DFT results

PET-OMAD-S (machine-learned potential) predicts that BiInSb2Te6 (space group No. 5) (ordered C2 structure with 54% unlike-atom pairs) (remark: doubtful) has an energy relative to the Imm2 order with 67% unlike pairs of -1.592 meV/atom.